Computed values

the gas-phase ligand exchange NiH(tmeda)Cl + BH3 → NiH2(tmeda) + BH2Cl, tmeda: tetramethylethylenediamine by ωB97X-D3(BJ) -> R_B–H (reacting bond in reactant 2) 1.20 angstrom, Mayer bond order (MBO) of the reactive B–H bond in the second reactant 0.98, Hirshfeld (stockholder) charge of boron in the second reactant 0.18 e